DFT results

titanium germanide (Ti2Ge) in I4/mmm, #139 was studied in rVV10, where its formation energy equals -0.4 eV per atom.

Within DFT-r2SCAN, titanium iron phosphide (Ti2Fe3P2) in R3m, #160 is found to have a formation energy of -0.6 eV per atom.

Within BEEF-vdW, InGaAl3Sb5 in Imm2 is found to have a formation energy of -0.1 eV per atom.

RuPtGaAl intermetallic in F-43m, #216 was studied in DFT-HSE06, where its formation energy equals -0.9 eV per atom.

lutetium palladium zinc oxide (Lu2PdZnO6) in R-3, #148 was studied in DFT-PBEsol, where its formation energy equals -2.2 eV per atom.

NiAu2Zn3 intermetallic in P4/mmm, #123 was studied in DFT-PBEsol, where its formation energy equals -0.2 eV per atom.

CaGa2SiN4 in I-42m was studied in OFR2, where its formation energy equals -0.9 eV per atom.

Within MACE-MPA-0 (machine-learned potential), Ag2MnSbS4 in I-42m, #121 is found to have a formation energy of -0.2 eV per atom.

Within DFT (LDA), Pd2AgAl intermetallic in P4/mmm, #123 is found to have a formation energy of -0.6 eV per atom.

Within optB86b-vdW, calcium yttrium nickel arsenide (CaYNi2As2) in P-3m1, #164 (remark: doubtful: it includes the strain energy of another functional's geometry) is found to have a formation energy of -1.0 eV per atom.

Within DFT-HSE06, lutetium zirconium oxide (Lu2ZrO5) in C2/c, #15 is found to have a formation energy of -3.6 eV per atom.

Zn3S2Se in R3m, #160 was studied in PET-OMat-S (machine-learned potential), where its formation energy equals -0.8 eV per atom.

Within DFT-PBEsol, CsLaSeTe in R3m, #160 is found to have a formation energy of -1.6 eV per atom.

InGaNSb in Pmn21 was studied in DFT-r2SCAN, where its formation energy equals 0.0 eV per atom.

Ca2RhPt3 intermetallic in R-3m, #166 was studied in rev-vdW-DF2, where its formation energy equals -0.9 eV per atom.

Within AM05, lanthanum nickel zinc germanide (La2Ni4ZnGe3) in P-4m2, #115 (remark: doubtful: it includes the strain energy of another functional's geometry) is found to have a formation energy of -0.6 eV per atom.

Within AM05, Ni4MnCu3 in Fmm2 (remark: doubtful: it includes the strain energy of another functional's geometry) is found to have a formation energy of 0.0 eV per atom.

Within MACE-MPA-0 (machine-learned potential), IrCoAl2 intermetallic in Fm-3m, #225 is found to have a formation energy of -0.8 eV per atom.

Ba2Ga2Al2Se5S3 in P1, #1 was studied in r²SCAN+D4, where its formation energy equals -1.5 eV per atom.

Within SevenNet-0 (machine-learned potential), NaIn3Sb2Te2 in P-4m2, #115 is found to have a formation energy of -0.4 eV per atom.

TiPtAl5 intermetallic in P4/mmm, #123 was studied in optB86b-vdW, where its formation energy equals -0.5 eV per atom.

SrCaNBr in P6_3mc, #186 was studied in PET-MAD-S 1.6 (machine-learned potential), where its formation energy equals -1.6 eV per atom.

Within DFT-PBEsol, lutetium bismuth oxide (LuBiO4) in P2/c, #13 is found to have a formation energy of -2.1 eV per atom.

calcium zinc telluride (CaZnTe2) in P-31m, #162 was studied in TM, where its formation energy equals -0.8 eV per atom.